Computed values

Q: What does RPBE ΔSCF on r²SCAN+rVV10 geometries give for a surface Mo atom (bonded to O and 10 Mo, and to N of the adsorbate; 1.0 Å below the adsorbate-free surface's top heavy atom) beside intact adsorbed Sn(NMe2)4 on Mo(110), with half a layer of O in threefold hollows (2×1) (coverage 0.89 per nm²) (remark: its lab check passed, but had no case like this)?
A: The EB(Mo 3d5/2) (EF = 0, calibrated to one experimental line) is 228.06 eV and the XPS chemical shift of Mo 3d5/2 from the substrate component is 0.17 eV.